Computed values

r2SCAN run on Y3CuNi2 intermetallic (space group P4/mmm, no. 123) finished: lowest zone-center optical phonon frequency (negative if imaginary) = 60.80 1/cm
OFR2 run on hafnium titanium gallium antimonide HfTi3Ga4Sb4 (space group I4mm, no. 107) finished: formation enthalpy = -0.34 eV/atom
PBEsol+DMFT run on TiNiPtAl intermetallic (space group F-43m, no. 216) finished: largest lasting magnetic moment of any d shell in the paramagnetic regime = 0.151 Bohr magnetons, largest instantaneous d-electron local moment = 1.574 Bohr magnetons, quasiparticle mass enhancement = 1.303
HISS run on MgPbC2O6 (space group R-3, no. 148) finished: bulk modulus K = 92 GPa
r2SCAN run on barium magnesium oxide Ba3MgO (space group Pm-3m, no. 221), (001) plane strained biaxially by +2% finished: density = 4.231 g/cm³, average nearest-neighbor distance = 3.021 Å, smallest first-neighbour distance of barium = 2.726 Å, maximum distance from Ba to its first-shell neighbors = 2.853 Å, relative change in the (001) interplanar spacing = -2.522 %
PBEsol run on lead tin oxide Pb3SnO6 (space group R-3, no. 148) finished: elastic tensor component C13 = 56.76 GPa, elastic tensor component C33 = 157.1 GPa, elastic tensor component C44 = 51.20 GPa, ν_H = 0.294, longitudinal sound speed in the polycrystalline material = 4.227 km s⁻¹, v_t (polycrystal) = 2.284 km s⁻¹
PBEsol run on YTi2Ga4 intermetallic (space group I4/mmm, no. 139) finished: ρ(300 K) = 41.0 μΩ cm
vdW-DF-C09 run on In4Se3S (space group Pm, no. 6) finished: ΔH_mix relative to InS (R-3m) and InSe (R-3m) = 3.612 meV per atom
r2SCAN run on Al2In3P3As2 (space group Imm2, no. 44), +2% biaxial strain in (001), no Poisson relaxation finished: lowest zone-center optical phonon frequency (negative if imaginary) = 50.78 1/cm
HSEsol run on zirconium hafnium carbide ZrHf3C4 (space group Pmmm, no. 47), lattice parameters set to ZrNb3C4 values finished: N(E) within ~0.2 eV of E_F = 0.087 states/eV per atom
PET-OMAD-S (machine-learned potential) run on Si5C (space group P-6m2, no. 187), -2% uniaxial strain parallel to [1-100] (remark: without LO-TO splitting) finished: highest Γ-point phonon frequency = 724 1/cm
PBEsol+U+SOC run on CuAgCoBr4 (space group I-4) finished: net magnetization = 0.43 μ_B/atom